Relaxed structures from a DFT study of a C dangling bond (backed by three C) near the interface of SiO2 on diamond(111)

They can include metastable forms and reference structures, such as a clean host or a free molecule. Learned potentials proposed many of the starting structures, and made any amorphous part.

A reaction's end (C200H5O66Si24, charge +1), relaxed in r2SCAN:
295
Lattice="10.0686 0 0 1.2586 10.8996 0 0.5318 0.5294 20.6019" pbc="T T T"
C 0.135 0.13 0.698
C 2.666 0.126 0.712
C 5.167 0.111 0.665
C 7.688 0.124 0.689
C 1.391 2.315 0.708
C 3.912 2.31 0.677
C 6.428 2.302 0.682
C 8.964 2.307 0.732
C 2.64 4.503 0.724
C 5.167 4.494 0.696
C 7.696 4.478 0.692
C 10.202 4.483 0.749
C 8.931 6.642 0.731
C 1.377 6.658 0.679
C 3.898 6.686 0.72
C 6.424 6.676 0.707
C 5.166 8.844 0.731
C 7.675 8.833 0.705
C 10.197 8.839 0.675
C 2.659 8.853 0.684
C 2.655 1.581 1.211
C 5.168 1.574 1.17
C 7.689 1.575 1.215
C 10.209 1.58 1.223
C 1.384 3.766 1.246
C 3.911 3.765 1.211
C 6.425 3.759 1.2
C 8.952 3.762 1.245
C 2.64 5.949 1.209
C 5.164 5.945 1.235
C 7.676 5.931 1.212
C 10.199 5.927 1.24
C 1.393 8.119 1.183
C 3.91 8.13 1.226
C 6.419 8.121 1.228
C 8.937 8.112 1.214
C 2.654 10.301 1.23
C 5.173 10.293 1.215
C 7.684 10.295 1.217
C 10.202 10.295 1.19
C 5.168 1.577 2.738
C 1.392 8.119 2.745
C 10.201 10.294 2.745
C 2.654 1.582 2.757
C 7.684 1.576 2.756
C 10.207 1.579 2.763
C 1.393 3.759 2.775
C 3.91 3.76 2.756
C 6.425 3.758 2.752
C 8.94 3.759 2.774
C 2.643 5.945 2.758
C 5.165 5.94 2.767
C 7.679 5.933 2.76
C 10.203 5.941 2.771
C 3.904 8.123 2.763
C 6.427 8.118 2.764
C 8.943 8.118 2.757
C 2.652 10.299 2.763
C 5.173 10.304 2.758
C 7.684 10.299 2.757
C 8.944 0.849 3.266
C 1.394 0.854 3.274
C 3.912 0.855 3.267
C 6.425 0.852 3.265
C 2.653 3.034 3.277
C 5.168 3.03 3.263
C 7.682 3.03 3.274
C 10.201 3.031 3.284
C 1.391 5.215 3.283
C 3.905 5.214 3.271
C 6.423 5.21 3.275
C 8.941 5.212 3.281
C 2.647 7.395 3.271
C 5.165 7.395 3.277
C 7.683 7.39 3.273
C 10.203 7.394 3.272
C 1.391 9.571 3.264
C 3.911 9.575 3.275
C 6.427 9.573 3.274
C 8.944 9.571 3.268
C 8.942 0.85 4.81
C 1.393 0.854 4.813
C 3.911 0.856 4.812
C 6.425 0.853 4.811
C 2.652 3.034 4.818
C 5.167 3.03 4.812
C 7.681 3.03 4.816
C 10.2 3.031 4.819
C 1.393 5.214 4.82
C 3.906 5.212 4.813
C 6.424 5.211 4.814
C 8.941 5.213 4.816
C 2.648 7.393 4.812
C 5.166 7.393 4.814
C 7.686 7.392 4.814
C 10.204 7.395 4.814
C 1.391 9.571 4.808
C 3.91 9.574 4.813
C 6.428 9.574 4.812
C 8.945 9.573 4.812
C 1.392 2.306 5.329
C 3.909 2.308 5.33
C 6.424 2.303 5.329
C 8.94 2.301 5.329
C 2.651 4.488 5.333
C 5.164 4.484 5.326
C 7.682 4.485 5.327
C 10.201 4.487 5.329
C 1.393 6.668 5.331
C 3.907 6.664 5.327
C 6.425 6.666 5.327
C 8.943 6.666 5.328
C 2.648 8.846 5.322
C 5.169 8.847 5.324
C 7.686 8.848 5.325
C 10.204 8.846 5.327
C 3.91 11.028 5.324
C 6.427 11.028 5.325
C 8.942 11.025 5.327
C 11.459 11.025 5.322
C 1.389 2.307 6.869
C 3.907 2.309 6.877
C 6.424 2.304 6.875
C 8.939 2.302 6.872
C 2.651 4.489 6.876
C 5.165 4.485 6.869
C 7.683 4.486 6.864
C 10.2 4.487 6.865
C 1.393 6.667 6.874
C 3.908 6.664 6.868
C 6.428 6.667 6.867
C 8.944 6.665 6.867
C 2.649 8.845 6.861
C 5.17 8.846 6.861
C 7.687 8.848 6.865
C 10.205 8.844 6.871
C 3.908 11.027 6.863
C 6.426 11.027 6.867
C 8.941 11.025 6.874
C 11.459 11.024 6.863
C 2.645 1.582 7.381
C 5.163 1.579 7.387
C 7.68 1.574 7.395
C 10.201 1.575 7.381
C 1.391 3.763 7.379
C 3.905 3.763 7.396
C 6.424 3.76 7.378
C 8.94 3.757 7.374
C 2.649 5.942 7.395
C 5.17 5.936 7.381
C 7.682 5.941 7.38
C 10.205 5.941 7.382
C 1.397 8.117 7.392
C 3.907 8.117 7.367
C 6.434 8.125 7.378
C 8.945 8.118 7.376
C 2.647 10.3 7.37
C 5.169 10.3 7.37
C 7.682 10.3 7.388
C 10.202 10.297 7.384
C 2.64 1.586 8.934
C 5.161 1.582 8.941
C 10.196 1.579 8.93
C 1.386 3.764 8.914
C 6.426 3.761 8.913
C 8.94 3.765 8.903
C 5.176 5.941 8.924
C 7.691 5.936 8.922
C 10.197 5.936 8.922
C 3.913 8.127 8.892
C 6.436 8.125 8.923
C 8.947 8.116 8.91
C 2.654 10.29 8.908
C 5.158 10.293 8.908
C 7.681 10.3 8.943
C 10.201 10.295 8.93
C 7.681 1.577 8.955
C 3.904 3.765 8.955
C 2.648 5.943 8.953
C 1.4 8.114 8.951
C 1.389 0.841 9.418
C 3.889 0.849 9.395
C 8.94 0.849 9.45
C 7.695 3.037 9.433
C 10.186 3.036 9.419
C 6.438 5.217 9.445
C 8.944 5.21 9.411
C 5.183 7.411 9.394
C 7.69 7.384 9.442
C 10.207 7.381 9.443
C 1.4 9.563 9.439
C 3.908 9.567 9.396
C 6.415 9.574 9.448
C 8.943 9.572 9.436
C 6.416 0.852 9.466
C 2.639 3.043 9.461
C 5.16 3.037 9.45
C 1.38 5.219 9.452
C 3.912 5.22 9.459
C 2.668 7.402 9.464
H 8.941 5.203 10.497
H 3.906 9.529 10.481
O 10.14 3.04 10.82
O 7.741 3.052 10.837
O 5.227 7.477 10.773
O 1.453 0.791 10.908
O 3.799 0.826 10.873
O 6.375 0.865 10.904
O 8.952 0.856 10.864
O 2.616 3.027 10.888
O 5.154 3.022 10.866
O 1.327 5.227 10.88
O 3.93 5.23 10.885
O 6.483 5.215 10.878
O 7.705 7.347 10.861
O 10.214 7.342 10.857
O 2.721 7.458 10.897
O 1.458 9.542 10.86
O 6.338 9.582 10.888
O 8.944 9.583 10.852
H 2.724 0.808 11.123
Si 6.458 3.725 11.51
Si 1.315 3.756 11.533
Si 4.032 6.722 11.501
Si 8.966 8.109 11.508
Si 6.398 11.017 11.6
Si 11.408 10.973 11.567
O 4.462 6.814 13.024
O 1.081 3.625 13.094
O 6.529 3.584 13.088
O 9.019 8.273 13.086
O 11.36 10.926 13.144
O 6.149 11.101 13.168
O 7.17 6.79 14.087
Si 5.546 6.569 14.205
Si 8.482 7.702 14.497
Si 5.836 3.63 14.552
Si 4.907 0.792 14.716
O 4.763 2.414 14.672
Si 0.831 3.335 14.666
O 5.15 5.076 14.691
Si 11.518 11.141 14.754
O 0.761 1.743 14.948
O 9.496 3.92 15.216
O 9.751 6.934 15.178
O 6.384 0.551 15.273
O 2.106 4.062 15.334
O 5.123 7.643 15.301
O 2.585 10.13 15.289
O 8.172 8.937 15.508
O 10.132 10.815 15.516
O 5.041 10.953 15.614
O 6.969 3.604 15.681
Si 8.634 10.42 16.009
Si 8.337 4.126 16.337
Si 3.77 10.263 16.384
O 3.191 6.29 16.51
Si 2.368 4.911 16.683
Si 9.846 6.468 16.742
Si 4.413 7.33 16.704
O 8.411 5.678 16.871
O 3.996 8.832 17.115
O 10.958 5.364 17.167
O 10.261 7.768 17.643
O 8.419 10.615 17.6
O 3.266 11.155 17.639
O 8.471 3.248 17.677
O 3.105 3.854 17.665
O 5.518 6.645 17.669
Si 8.29 3.492 19.244
Si 3.179 3.618 19.246
Si 10.63 7.864 19.222
Si 8.256 10.775 19.193
Si 3.203 10.898 19.227
Si 5.672 6.529 19.254
O 5.683 0.58 19.835
O 1.869 7.14 19.847
O 10.712 9.355 19.841
O 0.66 0.676 19.895
O 3.243 0.651 19.908
O 8.232 0.653 19.874
O 6.967 2.821 19.87
O 9.565 2.846 19.944
O 1.896 2.886 19.89
O 4.45 2.853 19.86
O 5.693 5.039 19.87
O 8.279 4.994 19.865
O 3.126 5.073 19.924
O 9.431 7.101 19.942
O 4.421 7.275 19.92
O 6.945 7.257 19.894
O 8.178 9.326 19.893
O 3.239 9.399 19.857
H 5.698 9.372 20.247
H 10.733 5.009 20.266

A reaction's end (C200H5O66Si24, charge +1), relaxed in r2SCAN:
295
Lattice="10.0686 0 0 1.2586 10.8996 0 0.5318 0.5294 20.6019" pbc="T T T"
C 0.134 0.132 0.696
C 2.665 0.128 0.712
C 5.166 0.113 0.664
C 7.687 0.126 0.688
C 1.39 2.317 0.707
C 3.912 2.312 0.678
C 6.427 2.304 0.683
C 8.963 2.309 0.732
C 2.639 4.504 0.724
C 5.165 4.495 0.697
C 7.694 4.48 0.692
C 10.2 4.485 0.748
C 8.93 6.644 0.73
C 1.376 6.66 0.679
C 3.897 6.687 0.721
C 6.423 6.678 0.708
C 5.165 8.847 0.73
C 7.674 8.835 0.705
C 10.196 8.841 0.674
C 2.658 8.855 0.682
C 2.654 1.583 1.211
C 5.167 1.576 1.171
C 7.688 1.577 1.215
C 10.208 1.581 1.222
C 1.383 3.768 1.245
C 3.909 3.767 1.212
C 6.424 3.761 1.201
C 8.951 3.763 1.245
C 5.162 5.947 1.236
C 7.675 5.932 1.212
C 10.197 5.929 1.24
C 2.639 5.951 1.209
C 1.392 8.121 1.182
C 3.909 8.132 1.225
C 6.417 8.123 1.227
C 8.936 8.114 1.213
C 2.653 10.303 1.228
C 5.172 10.295 1.215
C 7.683 10.297 1.217
C 10.201 10.297 1.189
C 5.167 1.579 2.739
C 1.39 8.121 2.743
C 10.2 10.296 2.744
C 2.653 1.584 2.757
C 7.683 1.578 2.755
C 10.206 1.58 2.762
C 1.392 3.76 2.775
C 3.909 3.762 2.756
C 6.424 3.76 2.752
C 8.939 3.76 2.773
C 2.642 5.947 2.757
C 5.164 5.942 2.767
C 7.677 5.934 2.759
C 10.201 5.942 2.77
C 3.902 8.126 2.762
C 6.426 8.12 2.764
C 8.941 8.12 2.756
C 2.651 10.302 2.762
C 5.172 10.306 2.758
C 7.683 10.301 2.756
C 1.393 0.856 3.274
C 3.911 0.857 3.268
C 6.424 0.854 3.266
C 8.942 0.851 3.266
C 2.651 3.035 3.278
C 5.166 3.032 3.264
C 7.681 3.032 3.274
C 10.2 3.033 3.283
C 1.39 5.216 3.282
C 3.903 5.216 3.271
C 6.421 5.212 3.275
C 8.939 5.214 3.28
C 2.646 7.397 3.27
C 5.163 7.397 3.276
C 7.681 7.392 3.272
C 10.201 7.396 3.27
C 1.389 9.573 3.263
C 3.909 9.578 3.274
C 6.426 9.576 3.274
C 8.943 9.573 3.267
C 1.392 0.856 4.814
C 3.91 0.858 4.814
C 6.423 0.855 4.811
C 8.941 0.852 4.809
C 2.651 3.034 4.82
C 5.165 3.032 4.813
C 7.679 3.031 4.815
C 10.199 3.032 4.819
C 1.391 5.215 4.819
C 3.904 5.214 4.813
C 6.422 5.212 4.814
C 8.939 5.215 4.815
C 2.646 7.395 4.81
C 5.165 7.395 4.814
C 7.683 7.394 4.812
C 10.201 7.396 4.812
C 1.389 9.574 4.806
C 3.909 9.578 4.813
C 6.426 9.577 4.812
C 8.943 9.575 4.811
C 1.39 2.307 5.331
C 3.907 2.309 5.334
C 6.423 2.305 5.33
C 8.938 2.303 5.328
C 2.649 4.489 5.332
C 5.162 4.486 5.326
C 7.68 4.487 5.326
C 10.199 4.488 5.328
C 1.39 6.669 5.327
C 3.905 6.666 5.324
C 6.423 6.668 5.326
C 8.941 6.667 5.326
C 2.647 8.849 5.319
C 5.167 8.849 5.324
C 7.684 8.85 5.324
C 10.202 8.848 5.324
C 3.909 11.031 5.327
C 6.426 11.03 5.327
C 8.941 11.027 5.326
C 11.457 11.027 5.322
C 1.389 2.307 6.873
C 3.905 2.31 6.882
C 6.421 2.305 6.874
C 8.938 2.303 6.87
C 2.648 4.489 6.877
C 5.162 4.486 6.87
C 7.68 4.487 6.862
C 10.198 4.487 6.864
C 1.389 6.667 6.869
C 3.906 6.666 6.866
C 6.425 6.669 6.866
C 8.941 6.666 6.864
C 2.648 8.85 6.857
C 10.201 8.847 6.867
C 5.169 8.851 6.861
C 7.685 8.851 6.864
C 3.908 11.031 6.867
C 6.425 11.03 6.869
C 8.94 11.027 6.874
C 11.458 11.027 6.863
C 2.643 1.583 7.395
C 5.163 1.582 7.393
C 7.679 1.576 7.395
C 10.198 1.577 7.383
C 1.388 3.762 7.38
C 3.903 3.765 7.398
C 6.421 3.761 7.378
C 8.938 3.758 7.371
C 2.645 5.944 7.388
C 5.167 5.939 7.38
C 7.678 5.941 7.378
C 10.201 5.941 7.379
C 1.393 8.119 7.377
C 3.904 8.122 7.361
C 6.432 8.127 7.377
C 8.942 8.119 7.373
C 2.646 10.304 7.371
C 5.17 10.304 7.375
C 7.681 10.303 7.388
C 10.203 10.298 7.381
C 5.158 1.583 8.94
C 10.195 1.578 8.93
C 1.384 3.762 8.915
C 6.423 3.762 8.913
C 8.938 3.766 8.9
C 5.173 5.944 8.926
C 7.687 5.935 8.92
C 10.192 5.935 8.919
C 1.391 8.115 8.937
C 3.912 8.134 8.891
C 6.435 8.129 8.922
C 8.942 8.116 8.906
C 2.657 10.298 8.91
C 5.161 10.3 8.908
C 7.681 10.303 8.941
C 10.2 10.296 8.93
C 2.64 1.582 8.951
C 7.679 1.578 8.953
C 3.901 3.765 8.958
C 2.642 5.941 8.952
C 8.936 0.849 9.449
C 3.889 0.852 9.442
C 7.694 3.038 9.43
C 10.182 3.035 9.418
C 6.433 5.217 9.446
C 8.938 5.21 9.409
C 2.662 7.402 9.403
C 5.179 7.416 9.386
C 7.685 7.381 9.437
C 10.198 7.379 9.435
C 1.404 9.565 9.417
C 3.911 9.577 9.396
C 8.941 9.571 9.434
C 1.386 0.847 9.452
C 6.417 0.857 9.473
C 2.637 3.038 9.47
C 5.159 3.036 9.451
C 1.371 5.215 9.455
C 3.907 5.224 9.451
C 6.416 9.578 9.454
H 8.938 5.2 10.494
H 3.937 9.589 10.481
O 3.826 0.825 10.846
O 10.129 3.043 10.819
O 7.745 3.062 10.834
O 5.203 7.509 10.771
O 8.957 9.571 10.847
O 1.403 0.792 10.885
O 8.923 0.813 10.861
O 6.403 0.859 10.902
O 2.622 3.044 10.89
O 5.15 3.038 10.866
O 1.318 5.227 10.881
O 6.462 5.22 10.882
O 3.891 5.263 10.885
O 7.699 7.331 10.858
O 10.212 7.349 10.854
O 2.696 7.474 10.938
O 1.481 9.504 10.885
O 6.372 9.577 10.885
H 2.167 8.382 11.163
Si 1.315 3.738 11.53
Si 6.458 3.718 11.51
Si 4.097 6.701 11.542
Si 8.944 8.108 11.508
Si 11.433 11.023 11.563
Si 6.357 11.056 11.559
O 6.535 3.603 13.09
O 1.071 3.652 13.093
O 4.482 6.825 13.056
O 9.035 8.252 13.083
O 11.35 10.898 13.138
O 6.183 11.093 13.154
O 7.19 6.784 14.102
Si 5.576 6.562 14.246
Si 8.502 7.703 14.505
Si 5.84 3.62 14.553
Si 4.907 0.783 14.683
O 4.766 2.411 14.663
Si 0.835 3.337 14.659
O 5.157 5.072 14.703
Si 11.517 11.142 14.744
O 0.761 1.743 14.927
O 9.503 3.921 15.221
O 9.77 6.934 15.182
O 6.375 0.555 15.283
O 2.109 4.061 15.334
O 5.14 7.646 15.32
O 2.58 10.131 15.288
O 8.187 8.94 15.506
O 10.132 10.827 15.515
O 5.04 10.951 15.597
O 6.975 3.602 15.681
Si 8.634 10.431 16.007
Si 8.342 4.125 16.337
Si 3.773 10.272 16.376
O 3.19 6.294 16.504
Si 2.371 4.91 16.683
Si 9.854 6.465 16.747
Si 4.407 7.337 16.715
O 8.415 5.68 16.867
O 3.988 8.839 17.113
O 10.963 5.361 17.174
O 10.265 7.768 17.644
O 8.425 10.614 17.601
O 3.272 11.161 17.635
O 8.473 3.251 17.678
O 3.113 3.858 17.665
O 5.512 6.645 17.674
Si 8.289 3.494 19.245
Si 3.18 3.62 19.246
Si 10.63 7.867 19.223
Si 8.256 10.776 19.192
Si 3.204 10.901 19.223
Si 5.67 6.529 19.257
O 5.683 0.582 19.835
O 1.869 7.141 19.847
O 10.711 9.357 19.841
O 0.66 0.678 19.893
O 3.243 0.654 19.907
O 8.232 0.655 19.874
O 6.966 2.822 19.87
O 9.565 2.848 19.944
O 1.897 2.888 19.888
O 4.45 2.855 19.861
O 5.692 5.039 19.871
O 8.278 4.995 19.865
O 3.126 5.074 19.923
O 9.431 7.103 19.941
O 4.419 7.277 19.921
O 6.944 7.259 19.894
O 8.177 9.328 19.893
O 3.239 9.402 19.856
H 5.697 9.374 20.247
H 10.731 5.01 20.265

A reaction's end (C200H5O66Si24, charge +1), relaxed in r2SCAN:
295
Lattice="10.0686 0 0 1.2586 10.8996 0 0.5318 0.5294 20.6019" pbc="T T T"
C 0.134 0.132 0.697
C 2.664 0.128 0.712
C 5.166 0.112 0.664
C 7.687 0.125 0.688
C 1.39 2.317 0.708
C 3.911 2.311 0.678
C 6.427 2.304 0.683
C 8.963 2.308 0.732
C 2.639 4.504 0.724
C 5.165 4.495 0.697
C 7.694 4.479 0.692
C 10.2 4.484 0.748
C 8.93 6.643 0.731
C 1.376 6.659 0.679
C 3.896 6.687 0.721
C 6.422 6.678 0.708
C 5.165 8.846 0.73
C 7.674 8.834 0.705
C 10.196 8.841 0.675
C 2.658 8.855 0.682
C 2.654 1.583 1.211
C 5.167 1.576 1.171
C 7.688 1.576 1.215
C 10.208 1.581 1.222
C 1.383 3.768 1.245
C 3.909 3.767 1.212
C 6.424 3.761 1.201
C 8.951 3.763 1.245
C 5.162 5.947 1.236
C 7.675 5.932 1.212
C 10.197 5.929 1.24
C 2.639 5.951 1.209
C 1.392 8.121 1.182
C 3.909 8.132 1.225
C 6.417 8.123 1.228
C 8.935 8.113 1.213
C 2.652 10.303 1.229
C 5.172 10.295 1.215
C 7.683 10.296 1.217
C 10.201 10.297 1.189
C 5.166 1.579 2.739
C 1.39 8.121 2.744
C 10.2 10.296 2.744
C 2.652 1.584 2.758
C 7.683 1.577 2.756
C 10.206 1.58 2.762
C 1.392 3.76 2.775
C 3.909 3.762 2.756
C 6.423 3.76 2.752
C 8.939 3.76 2.773
C 2.641 5.946 2.758
C 5.163 5.942 2.767
C 7.677 5.934 2.76
C 10.201 5.942 2.77
C 3.902 8.126 2.763
C 6.426 8.12 2.764
C 8.941 8.12 2.756
C 2.651 10.302 2.762
C 5.172 10.306 2.758
C 7.683 10.3 2.757
C 1.393 0.856 3.275
C 3.911 0.857 3.268
C 6.424 0.854 3.266
C 8.942 0.851 3.266
C 2.651 3.035 3.278
C 5.166 3.032 3.264
C 7.68 3.032 3.274
C 10.2 3.033 3.284
C 1.39 5.216 3.282
C 3.903 5.215 3.271
C 6.421 5.212 3.275
C 8.939 5.213 3.28
C 2.645 7.397 3.27
C 5.163 7.397 3.276
C 7.681 7.392 3.272
C 10.201 7.395 3.27
C 1.389 9.573 3.263
C 3.909 9.578 3.274
C 6.425 9.575 3.274
C 8.942 9.573 3.267
C 1.392 0.855 4.814
C 3.91 0.858 4.814
C 6.423 0.855 4.811
C 8.941 0.851 4.81
C 2.651 3.034 4.82
C 5.165 3.031 4.813
C 7.679 3.031 4.815
C 10.199 3.032 4.82
C 1.391 5.215 4.819
C 3.904 5.213 4.813
C 6.422 5.212 4.814
C 8.939 5.214 4.815
C 2.646 7.395 4.811
C 5.165 7.395 4.814
C 7.683 7.393 4.812
C 10.201 7.396 4.812
C 1.389 9.573 4.806
C 3.909 9.577 4.813
C 6.426 9.576 4.812
C 8.943 9.575 4.811
C 1.39 2.307 5.332
C 3.907 2.309 5.334
C 6.422 2.305 5.33
C 8.938 2.303 5.328
C 2.649 4.489 5.333
C 5.162 4.486 5.326
C 7.679 4.486 5.326
C 10.199 4.487 5.328
C 1.39 6.669 5.328
C 3.905 6.666 5.324
C 6.423 6.668 5.326
C 8.941 6.667 5.326
C 2.646 8.849 5.32
C 5.167 8.849 5.324
C 7.684 8.849 5.324
C 10.201 8.847 5.324
C 3.908 11.031 5.327
C 6.426 11.03 5.327
C 8.941 11.027 5.327
C 11.457 11.027 5.322
C 1.389 2.306 6.873
C 3.904 2.309 6.883
C 6.421 2.305 6.875
C 8.937 2.303 6.87
C 2.648 4.488 6.877
C 5.162 4.486 6.87
C 7.68 4.487 6.862
C 10.198 4.487 6.864
C 1.389 6.667 6.869
C 3.906 6.666 6.866
C 6.425 6.669 6.866
C 8.941 6.666 6.864
C 2.648 8.849 6.857
C 10.201 8.847 6.867
C 5.169 8.851 6.861
C 7.685 8.851 6.864
C 3.908 11.031 6.868
C 6.425 11.03 6.869
C 8.94 11.026 6.874
C 11.458 11.027 6.863
C 2.643 1.583 7.395
C 5.163 1.582 7.393
C 7.679 1.576 7.395
C 10.198 1.577 7.384
C 1.388 3.762 7.381
C 3.903 3.764 7.399
C 6.421 3.761 7.378
C 8.938 3.758 7.372
C 2.645 5.944 7.388
C 5.167 5.938 7.38
C 7.678 5.94 7.378
C 10.201 5.94 7.379
C 1.393 8.119 7.378
C 3.904 8.122 7.361
C 6.432 8.127 7.377
C 8.941 8.119 7.373
C 2.646 10.304 7.372
C 5.169 10.303 7.375
C 7.681 10.303 7.389
C 10.203 10.297 7.382
C 5.158 1.583 8.94
C 10.195 1.578 8.93
C 1.384 3.762 8.916
C 6.423 3.761 8.914
C 8.938 3.765 8.9
C 5.173 5.943 8.926
C 7.687 5.935 8.921
C 10.192 5.935 8.92
C 1.391 8.114 8.937
C 3.912 8.134 8.891
C 6.435 8.129 8.922
C 8.942 8.116 8.906
C 2.656 10.298 8.91
C 5.161 10.3 8.908
C 7.681 10.303 8.941
C 10.2 10.295 8.93
C 2.64 1.582 8.951
C 7.679 1.577 8.953
C 3.901 3.765 8.958
C 2.642 5.94 8.952
C 8.936 0.849 9.449
C 3.889 0.851 9.443
C 7.694 3.038 9.43
C 10.181 3.034 9.418
C 6.433 5.216 9.446
C 8.938 5.209 9.409
C 2.662 7.402 9.404
C 5.179 7.416 9.387
C 7.684 7.381 9.437
C 10.198 7.379 9.435
C 1.403 9.564 9.417
C 3.911 9.577 9.397
C 8.94 9.571 9.434
C 1.386 0.846 9.452
C 6.417 0.856 9.473
C 2.637 3.037 9.47
C 5.159 3.036 9.451
C 1.37 5.215 9.455
C 3.907 5.223 9.451
C 6.416 9.578 9.455
H 8.938 5.199 10.494
H 3.936 9.588 10.482
O 3.826 0.824 10.846
O 10.129 3.043 10.819
O 7.745 3.061 10.834
O 5.203 7.509 10.771
O 8.956 9.571 10.847
O 1.403 0.792 10.885
O 8.923 0.814 10.861
O 6.403 0.859 10.902
O 2.622 3.044 10.89
O 5.15 3.038 10.867
O 1.317 5.226 10.881
O 6.462 5.219 10.882
O 3.891 5.263 10.885
O 7.698 7.331 10.858
O 10.212 7.349 10.854
O 2.696 7.474 10.938
O 1.481 9.504 10.885
O 6.372 9.577 10.886
H 2.169 8.382 11.163
Si 1.315 3.738 11.53
Si 6.458 3.718 11.511
Si 4.097 6.701 11.542
Si 8.944 8.108 11.508
Si 11.433 11.023 11.564
Si 6.357 11.056 11.559
O 6.536 3.602 13.09
O 1.071 3.651 13.093
O 4.482 6.825 13.056
O 9.035 8.252 13.083
O 11.349 10.898 13.138
O 6.183 11.093 13.154
O 7.19 6.784 14.102
Si 5.576 6.562 14.246
Si 8.501 7.703 14.505
Si 5.84 3.62 14.553
Si 4.907 0.782 14.683
O 4.766 2.41 14.663
Si 0.834 3.337 14.66
O 5.157 5.072 14.702
Si 11.516 11.142 14.744
O 0.761 1.743 14.927
O 9.502 3.921 15.221
O 9.77 6.934 15.182
O 6.375 0.554 15.283
O 2.109 4.061 15.334
O 5.14 7.645 15.321
O 2.58 10.13 15.288
O 8.187 8.94 15.506
O 10.132 10.826 15.515
O 5.04 10.95 15.597
O 6.974 3.601 15.681
Si 8.633 10.43 16.007
Si 8.342 4.125 16.337
Si 3.773 10.272 16.376
O 3.19 6.293 16.504
Si 2.371 4.909 16.683
Si 9.854 6.465 16.747
Si 4.407 7.336 16.716
O 8.415 5.68 16.868
O 3.988 8.838 17.113
O 10.963 5.361 17.174
O 10.264 7.768 17.644
O 8.424 10.613 17.601
O 3.272 11.161 17.635
O 8.473 3.251 17.678
O 3.113 3.857 17.665
O 5.511 6.645 17.674
Si 8.289 3.494 19.245
Si 3.18 3.619 19.246
Si 10.63 7.866 19.223
Si 8.256 10.776 19.192
Si 3.204 10.901 19.223
Si 5.67 6.529 19.258
O 5.683 0.582 19.835
O 1.869 7.141 19.847
O 10.711 9.357 19.841
O 0.66 0.677 19.893
O 3.243 0.653 19.907
O 8.232 0.654 19.874
O 6.966 2.822 19.87
O 9.564 2.847 19.944
O 1.896 2.888 19.888
O 4.45 2.855 19.861
O 5.692 5.039 19.871
O 8.278 4.995 19.865
O 3.126 5.074 19.924
O 9.431 7.103 19.942
O 4.419 7.277 19.921
O 6.944 7.259 19.895
O 8.177 9.328 19.893
O 3.238 9.402 19.856
H 5.697 9.374 20.247
H 10.731 5.01 20.265
